Formula & Symmetry & Case & Theory & Remark & Result \\
\hline
B2 PtAl & - & (1 1 0) surface plane, 8.6 Å film & PBEsol & - & density of states within about 0.2 eV of the Fermi level 0.396 states/eV per atom \\
PtSnS$_4$ & C2/m, #12 & - & rev-vdW-DF2 & - & bulk modulus 44 GPa \\
Mg$_2$CdHgTe$_4$ & I-4, #82 & - & r2SCAN & - & lattice constant a 6.505 Å; lattice constant c 13.06 Å \\
Au$_5$CuBi$_4$ & I4, #79 & - & HISS & - & calculated band gap 0.00 eV \\
Ta$_8$Nb$_2$C$_5$ & P-1, #2 & Mn-for-Ta substitution (site 1 of 4), 1 in 16 & r2SCAN & - & lattice constant a 3.106 Å; lattice constant b 7.309 Å; lattice constant c 9.587 Å; mean distance from the doped site to its 3 nearest neighbours 2.158 Å; change in volume per atom -0.811 % \\
Nb$_2$CN & Cmc2$_1$, #36 & neutral Nb vacancy, 32-atom cell, from the pure elements & optPBE-vdW & doubtful: it includes the strain energy of another functional's geometry & formation energy 4.11 eV \\
Ta4FeP & P4/mcc & - & PBEsol & - & density of states within about 0.4 eV of the Fermi level 0.845 states/eV per atom \\
GdPdAl & - & (10-10) film, about 12 Å thick, with Sc for the outermost Gd & HSE06 & - & density of states within about 0.2 eV of the Fermi level 0.507 states/eV per atom; spin polarisation near the Fermi level 14.40 %; largest spin moment on one atom 7.144 μB \\